Computed values

Crystal & Space group & Theory & d_max from O to its first coordination shell [Å] \\
\hline
SrRuO3 & Cmcm & GGA-PBEsol & 2.031 \\